First-principles data

compound & system & functional & work function [eV] & experiment \\
\hline
Mo(001) & 9.5 Å slab & GGA-PBE & 3.83 & work function = 4.53 eV (bcc, single crystal, (001) face) \\